Within PBEsol on HSE06 geometries, a pair made of an O vacancy and Ti at the Mg position in magnesium monoxide (charge 0, spin 1, about C4v symmetry, nucleus: Mg with 6 O at 2.09 to 2.11 Å, 3.07 Å from the atom with the most spin, mean of 4 alike) (remark: the isotropic part lacks core polarization) is found to have a ²⁵Mg Fermi contact term a_iso of -0.62 MHz and an axial component b of the ²⁵Mg hyperfine tensor (A∥ = A_iso + 2b) of -0.14 MHz.